DFT results

Compound & Case & Functional & Remark & ΔΔE_ads vs. clean surface (positive = weaker binding) [eV] \\
\hline
chd adsorbed on Mo(110) precovered with 8.0 Cl per nm² & 1.12 nm² cell, chd: 1,3-cyclohexadiene & RPBE//rev-vdW-DF2 & the same calculation in rev-vdW-DF2 missed its lab check on clean surfaces; it binds differently on the clean surface & 1.23 \\